{"compound": "hexagonal URe2", "method": "rMS-RPBEl", "theoretical Eg [eV]": 0.00}